Calculated properties

Calculations on the gas-phase reaction Si(OH)3 → Si(OH)2 + OH with a collision-limit estimate on CCSD(T)//PBE0-D3(BJ) (remark: not checked against measurements) yield a log10 of the upper-bound first-order rate constant (s⁻¹) in the high-pressure limit at 200 °C of -19.1, a log10 of the upper-bound first-order rate constant (s⁻¹) in the high-pressure limit at 300 °C of -12.8 and a log10 of the upper-bound first-order rate constant (s⁻¹) in the high-pressure limit at 400 °C of -8.4.

With a collision-limit estimate on CCSD(T)//PBE0-D3(BJ), we obtain for the gas-phase reaction [Al(NH2)3]2 → 2 Al(NH2)3 (remark: not checked against measurements; a structure keeps a stray imaginary mode) a log10 of the upper-bound first-order rate constant (s⁻¹) in the high-pressure limit at 200 °C of -4.7, a log10 of the upper-bound first-order rate constant (s⁻¹) in the high-pressure limit at 300 °C of -0.6 and a log10 of the upper-bound first-order rate constant (s⁻¹) in the high-pressure limit at 400 °C of 2.3.

With a collision-limit estimate on r²SCAN-D4//PBE0-D3(BJ), we obtain for the gas-phase reaction GaCl2(NH2) → GaCl2 + NH2 (remark: not checked against measurements) a log10 of the upper-bound first-order rate constant (s⁻¹) in the high-pressure limit at 200 °C of -19.4, a log10 of the upper-bound first-order rate constant (s⁻¹) in the high-pressure limit at 300 °C of -12.9 and a log10 of the upper-bound first-order rate constant (s⁻¹) in the high-pressure limit at 400 °C of -8.3.

With a collision-limit estimate on ωB97M-V//PBE0-D3(BJ), we obtain for the gas-phase reaction RhCp(CO)(OH2) → RhCp(OH2) + CO (remark: not checked against measurements; unsure, as CCSD(T) disagrees) a log10 of the upper-bound first-order rate constant (s⁻¹) in the high-pressure limit at 200 °C of -1.3, a log10 of the upper-bound first-order rate constant (s⁻¹) in the high-pressure limit at 300 °C of 2.2 and a log10 of the upper-bound first-order rate constant (s⁻¹) in the high-pressure limit at 400 °C of 4.7.

With a collision-limit estimate on ωB97M-V//PBE0-D3(BJ), we obtain for the gas-phase reaction WF5(OH) → WF5 + OH (remark: not checked against measurements) a log10 of the upper-bound first-order rate constant (s⁻¹) in the high-pressure limit at 200 °C of -24.3, a log10 of the upper-bound first-order rate constant (s⁻¹) in the high-pressure limit at 300 °C of -16.9 and a log10 of the upper-bound first-order rate constant (s⁻¹) in the high-pressure limit at 400 °C of -11.7.

With a collision-limit estimate on ωB97M-V//PBE0-D3(BJ), we obtain for the gas-phase reaction SiCl(OMe)3 → Si(OMe)3 + Cl (remark: not checked against measurements) a log10 of the upper-bound first-order rate constant (s⁻¹) in the high-pressure limit at 200 °C of -39.1, a log10 of the upper-bound first-order rate constant (s⁻¹) in the high-pressure limit at 300 °C of -29.3 and a log10 of the upper-bound first-order rate constant (s⁻¹) in the high-pressure limit at 400 °C of -22.3.

Calculations on the gas-phase reaction Cu(dmamp) → Cu + dmamp (dmamp: 1-dimethylamino-2-methyl-2-propoxo) with a collision-limit estimate on r²SCAN-D4//PBE0-D3(BJ) (remark: not checked against measurements) yield a log10 of the upper-bound first-order rate constant (s⁻¹) in the high-pressure limit at 200 °C of -13.4, a log10 of the upper-bound first-order rate constant (s⁻¹) in the high-pressure limit at 300 °C of -8.0 and a log10 of the upper-bound first-order rate constant (s⁻¹) in the high-pressure limit at 400 °C of -4.2.

With a collision-limit estimate on CCSD(T)//PBE0-D3(BJ), we obtain for the gas-phase reaction GeMe(NH2)3 → GeMe(NH2)2 + NH2 (remark: not checked against measurements) a log10 of the upper-bound first-order rate constant (s⁻¹) in the high-pressure limit at 200 °C of -21.9, a log10 of the upper-bound first-order rate constant (s⁻¹) in the high-pressure limit at 300 °C of -14.8 and a log10 of the upper-bound first-order rate constant (s⁻¹) in the high-pressure limit at 400 °C of -9.8.

With a collision-limit estimate on ωB97M(2)//PBE0-D3(BJ), we obtain for the gas-phase reaction SiF3(OCH2CF3) → SiF3 + OCH2CF3 (remark: not checked against measurements) a log10 of the upper-bound first-order rate constant (s⁻¹) in the high-pressure limit at 200 °C of -38.0, a log10 of the upper-bound first-order rate constant (s⁻¹) in the high-pressure limit at 300 °C of -27.9 and a log10 of the upper-bound first-order rate constant (s⁻¹) in the high-pressure limit at 400 °C of -20.8.

Calculations on the gas-phase reaction Ca(acac)2 → Ca(acac) + acac (acac: acetylacetonato) with a collision-limit estimate on PBE0-D3(BJ) (remark: not checked against measurements) yield a log10 of the upper-bound first-order rate constant (s⁻¹) in the high-pressure limit at 200 °C of -35.0, a log10 of the upper-bound first-order rate constant (s⁻¹) in the high-pressure limit at 300 °C of -25.3 and a log10 of the upper-bound first-order rate constant (s⁻¹) in the high-pressure limit at 400 °C of -18.5.

With a collision-limit estimate on ωB97M-V//PBE0-D3(BJ), we obtain for the gas-phase reaction ZnH(hmds) → ZnH + hmds (hmds: bis(trimethylsilyl)amido) (remark: not checked against measurements; unsure, as CCSD(T) disagrees) a log10 of the upper-bound first-order rate constant (s⁻¹) in the high-pressure limit at 200 °C of -24.5, a log10 of the upper-bound first-order rate constant (s⁻¹) in the high-pressure limit at 300 °C of -16.9 and a log10 of the upper-bound first-order rate constant (s⁻¹) in the high-pressure limit at 400 °C of -11.6.

With a collision-limit estimate on r²SCAN-D4//PBE0-D3(BJ), we obtain for the gas-phase reaction CoBr3 → CoBr2 + Br (remark: not checked against measurements) a log10 of the upper-bound first-order rate constant (s⁻¹) in the high-pressure limit at 200 °C of -6.1, a log10 of the upper-bound first-order rate constant (s⁻¹) in the high-pressure limit at 300 °C of -2.3 and a log10 of the upper-bound first-order rate constant (s⁻¹) in the high-pressure limit at 400 °C of 0.4.

Calculations on the gas-phase reaction Hf(tBu)Cl3 → HfCl3 + tBu with a collision-limit estimate on r²SCAN-D4//PBE0-D3(BJ) (remark: not checked against measurements) yield a log10 of the upper-bound first-order rate constant (s⁻¹) in the high-pressure limit at 200 °C of -8.3, a log10 of the upper-bound first-order rate constant (s⁻¹) in the high-pressure limit at 300 °C of -3.5 and a log10 of the upper-bound first-order rate constant (s⁻¹) in the high-pressure limit at 400 °C of -0.1.

With a collision-limit estimate on ωB97M(2)//PBE0-D3(BJ), we obtain for the gas-phase reaction Ir(C5Me5)(chd) → Ir(chd) + C5Me5 (chd: 1,3-cyclohexadiene) (remark: not checked against measurements) a log10 of the upper-bound first-order rate constant (s⁻¹) in the high-pressure limit at 200 °C of -40.1, a log10 of the upper-bound first-order rate constant (s⁻¹) in the high-pressure limit at 300 °C of -29.3 and a log10 of the upper-bound first-order rate constant (s⁻¹) in the high-pressure limit at 400 °C of -21.7.

Calculations on the gas-phase reaction TeCl2 → TeCl + Cl with a collision-limit estimate on CCSD(T)//PBE0-D3(BJ) (remark: not checked against measurements; spin-orbit coupling is treated only roughly) yield a log10 of the upper-bound first-order rate constant (s⁻¹) in the high-pressure limit at 200 °C of -10.7, a log10 of the upper-bound first-order rate constant (s⁻¹) in the high-pressure limit at 300 °C of -6.1 and a log10 of the upper-bound first-order rate constant (s⁻¹) in the high-pressure limit at 400 °C of -2.9.

Calculations on the gas-phase reaction Co(acac)(C2H4)2 → Co(acac)(C2H4) + C2H4 (acac: acetylacetonato) with a collision-limit estimate on CCSD(T)//PBE0-D3(BJ) (remark: not checked against measurements; a ground state's spin is unsure) yield a log10 of the upper-bound first-order rate constant (s⁻¹) in the high-pressure limit at 200 °C of 11.9 and a log10 of the upper-bound first-order rate constant (s⁻¹) in the high-pressure limit at 300 °C of 13.0.

Calculations on the gas-phase reaction Cr(CO)5(OH2) → Cr(CO)4(OH2) + CO with a collision-limit estimate on ωB97M-V//PBE0-D3(BJ) (remark: not checked against measurements; a structure keeps a stray imaginary mode) yield a log10 of the upper-bound first-order rate constant (s⁻¹) in the high-pressure limit at 200 °C of 3.9, a log10 of the upper-bound first-order rate constant (s⁻¹) in the high-pressure limit at 300 °C of 6.3 and a log10 of the upper-bound first-order rate constant (s⁻¹) in the high-pressure limit at 400 °C of 8.0.

Calculations on the gas-phase reaction Ru(acac)2(CO)2 → Ru(acac)(CO)2 + acac (acac: acetylacetonato) with a collision-limit estimate on r²SCAN-D4//PBE0-D3(BJ) (remark: not checked against measurements) yield a log10 of the upper-bound first-order rate constant (s⁻¹) in the high-pressure limit at 200 °C of -13.3, a log10 of the upper-bound first-order rate constant (s⁻¹) in the high-pressure limit at 300 °C of -7.1 and a log10 of the upper-bound first-order rate constant (s⁻¹) in the high-pressure limit at 400 °C of -2.8.

Calculations on the gas-phase reaction Y(nPr)Cl2 → YCl2 + nPr with a collision-limit estimate on ωB97M-V//PBE0-D3(BJ) (remark: not checked against measurements) yield a log10 of the upper-bound first-order rate constant (s⁻¹) in the high-pressure limit at 200 °C of -12.1, a log10 of the upper-bound first-order rate constant (s⁻¹) in the high-pressure limit at 300 °C of -6.6 and a log10 of the upper-bound first-order rate constant (s⁻¹) in the high-pressure limit at 400 °C of -2.7.

With a collision-limit estimate on r²SCAN-D4//PBE0-D3(BJ), we obtain for the gas-phase reaction As(nPr)3 → As(nPr)2 + nPr (remark: not checked against measurements) a log10 of the upper-bound first-order rate constant (s⁻¹) in the high-pressure limit at 200 °C of -5.6, a log10 of the upper-bound first-order rate constant (s⁻¹) in the high-pressure limit at 300 °C of -1.0 and a log10 of the upper-bound first-order rate constant (s⁻¹) in the high-pressure limit at 400 °C of 2.3.

With a collision-limit estimate on r²SCAN-D4//PBE0-D3(BJ), we obtain for the gas-phase reaction YCp2I → YCp2 + I (remark: not checked against measurements) a log10 of the upper-bound first-order rate constant (s⁻¹) in the high-pressure limit at 200 °C of -27.0, a log10 of the upper-bound first-order rate constant (s⁻¹) in the high-pressure limit at 300 °C of -19.3 and a log10 of the upper-bound first-order rate constant (s⁻¹) in the high-pressure limit at 400 °C of -14.0.

With a collision-limit estimate on PBE0-D3(BJ), we obtain for the gas-phase reaction AlMe2Cl(NMe3) → AlMe2Cl + NMe3 (remark: not checked against measurements) a log10 of the upper-bound first-order rate constant (s⁻¹) in the high-pressure limit at 200 °C of 4.5, a log10 of the upper-bound first-order rate constant (s⁻¹) in the high-pressure limit at 300 °C of 7.0 and a log10 of the upper-bound first-order rate constant (s⁻¹) in the high-pressure limit at 400 °C of 8.7.

Calculations on the gas-phase reaction TeClBr → TeCl + Br with a collision-limit estimate on ωB97M-V//PBE0-D3(BJ) (remark: not checked against measurements; spin-orbit coupling is treated only roughly) yield a log10 of the upper-bound first-order rate constant (s⁻¹) in the high-pressure limit at 200 °C of -5.7, a log10 of the upper-bound first-order rate constant (s⁻¹) in the high-pressure limit at 300 °C of -2.0 and a log10 of the upper-bound first-order rate constant (s⁻¹) in the high-pressure limit at 400 °C of 0.5.

With a collision-limit estimate on ωB97M-V//PBE0-D3(BJ), we obtain for the gas-phase reaction Zr(NMe2)3(NEt2) → Zr(NMe2)3 + NEt2 (remark: not checked against measurements) a log10 of the upper-bound first-order rate constant (s⁻¹) in the high-pressure limit at 200 °C of -21.0, a log10 of the upper-bound first-order rate constant (s⁻¹) in the high-pressure limit at 300 °C of -13.9 and a log10 of the upper-bound first-order rate constant (s⁻¹) in the high-pressure limit at 400 °C of -8.9.

Calculations on the gas-phase reaction YF2 → YF + F with a collision-limit estimate on CCSD(T)//PBE0-D3(BJ) (remark: not checked against measurements) yield a log10 of the upper-bound first-order rate constant (s⁻¹) in the high-pressure limit at 200 °C of -50.2, a log10 of the upper-bound first-order rate constant (s⁻¹) in the high-pressure limit at 300 °C of -38.8 and a log10 of the upper-bound first-order rate constant (s⁻¹) in the high-pressure limit at 400 °C of -30.7.

Calculations on the gas-phase reaction Sb(NMe2)3 → Sb(NMe2)2 + NMe2 with a collision-limit estimate on CCSD(T)//PBE0-D3(BJ) (remark: not checked against measurements) yield a log10 of the upper-bound first-order rate constant (s⁻¹) in the high-pressure limit at 200 °C of -5.7, a log10 of the upper-bound first-order rate constant (s⁻¹) in the high-pressure limit at 300 °C of -1.2 and a log10 of the upper-bound first-order rate constant (s⁻¹) in the high-pressure limit at 400 °C of 2.0.

Calculations on the gas-phase reaction CF2Cl2 → CFCl2 + F with a collision-limit estimate on ωB97M-V//PBE0-D3(BJ) (remark: not checked against measurements) yield a log10 of the upper-bound first-order rate constant (s⁻¹) in the high-pressure limit at 200 °C of -35.0, a log10 of the upper-bound first-order rate constant (s⁻¹) in the high-pressure limit at 300 °C of -25.7 and a log10 of the upper-bound first-order rate constant (s⁻¹) in the high-pressure limit at 400 °C of -19.2.

Calculations on the gas-phase reaction ZrF4(NH2Me) → ZrF4 + MeNH2 with a collision-limit estimate on CCSD(T)//PBE0-D3(BJ) (remark: not checked against measurements) yield a log10 of the upper-bound first-order rate constant (s⁻¹) in the high-pressure limit at 200 °C of 5.5, a log10 of the upper-bound first-order rate constant (s⁻¹) in the high-pressure limit at 300 °C of 7.6 and a log10 of the upper-bound first-order rate constant (s⁻¹) in the high-pressure limit at 400 °C of 9.1.

With a collision-limit estimate on PBE0-D3(BJ), we obtain for the gas-phase reaction GaF2(OH) → GaF2 + OH (remark: not checked against measurements) a log10 of the upper-bound first-order rate constant (s⁻¹) in the high-pressure limit at 200 °C of -26.3, a log10 of the upper-bound first-order rate constant (s⁻¹) in the high-pressure limit at 300 °C of -18.6 and a log10 of the upper-bound first-order rate constant (s⁻¹) in the high-pressure limit at 400 °C of -13.2.

Calculations on the gas-phase reaction Li(C5Me5) → Li + C5Me5 with a collision-limit estimate on r²SCAN-D4//PBE0-D3(BJ) (remark: not checked against measurements) yield a log10 of the upper-bound first-order rate constant (s⁻¹) in the high-pressure limit at 200 °C of -12.8, a log10 of the upper-bound first-order rate constant (s⁻¹) in the high-pressure limit at 300 °C of -7.4 and a log10 of the upper-bound first-order rate constant (s⁻¹) in the high-pressure limit at 400 °C of -3.7.

With a collision-limit estimate on ωB97M(2)//PBE0-D3(BJ), we obtain for the gas-phase reaction Ru(CO)4(thf) → Ru(CO)3(thf) + CO (thf: tetrahydrofuran) (remark: not checked against measurements) a log10 of the upper-bound first-order rate constant (s⁻¹) in the high-pressure limit at 200 °C of 6.1, a log10 of the upper-bound first-order rate constant (s⁻¹) in the high-pressure limit at 300 °C of 8.2 and a log10 of the upper-bound first-order rate constant (s⁻¹) in the high-pressure limit at 400 °C of 9.6.

With a collision-limit estimate on PBE0-D3(BJ), we obtain for the gas-phase reaction HfF(OH)3 → Hf(OH)3 + F (remark: not checked against measurements) a log10 of the upper-bound first-order rate constant (s⁻¹) in the high-pressure limit at 200 °C of -54.8, a log10 of the upper-bound first-order rate constant (s⁻¹) in the high-pressure limit at 300 °C of -42.4 and a log10 of the upper-bound first-order rate constant (s⁻¹) in the high-pressure limit at 400 °C of -33.7.